Computed values

1. tin in the (001) face of silicon at +1.5 percent strain with the bromine chemical potential set to Δμ = −0.4 eV: r2SCAN specific surface energy 0.714 J m-2, chemical potential for surface clearing -1.10 eV, chemical-potential margin to the nearest phase boundary 0.68 eV, E_seg -0.257 eV